{"formula": "orthorhombic Ca₂Ni", "sg": "Cmcm, orthorhombic", "case": "(001) slab, 7.9 Å slab", "xc": "MACE-MPA-0 (machine-learned potential)", "surface energy [J/m²]": 0.6}
{"formula": "orthorhombic Zn₂NBr", "sg": "Pna2₁, orthorhombic", "case": "(100) slab, 15.5 Å slab", "xc": "vdW-DF-cx", "remark": "doubtful: it includes the strain energy of another functional's geometry", "surface energy [J/m²]": 1.0}
{"formula": "PtAu", "sg": "Cmmm", "case": "(100) surface, 6.9 Å film", "xc": "vdW-DF3-opt1", "remark": "doubtful: it includes the strain energy of another functional's geometry", "surface energy [J/m²]": 2.1}
{"formula": "orthorhombic K₂CuNbSe₄", "sg": "Fddd, orthorhombic", "case": "(010) slab, 13.4 Å slab", "xc": "BEEF-vdW", "remark": "doubtful: it includes the strain energy of another functional's geometry", "surface energy [J/m²]": 0.3}
{"formula": "AlBNP", "sg": "P3m1", "case": "(11-20) surface, 4.7 Å film", "xc": "DFT (PBEsol)", "surface energy [J/m²]": 1.5}
{"formula": "rutile VO₂", "sg": "P4₂/mnm, tetragonal", "case": "(110) slab, 12.8 Å slab", "xc": "r2SCAN meta-GGA", "surface energy [J/m²]": 0.3}
{"formula": "hexagonal Sr₂Au₃Al₆", "sg": "P6̄2m, hexagonal", "case": "(101̄0) slab, 20.6 Å slab", "xc": "SG4", "remark": "doubtful: it includes the strain energy of another functional's geometry", "surface energy [J/m²]": 1.1}
{"formula": "monoclinic Sr₂V₂O₇", "sg": "C2/m, monoclinic", "case": "(110) slab, 11.8 Å slab", "xc": "r2SCAN meta-GGA", "surface energy [J/m²]": 0.6}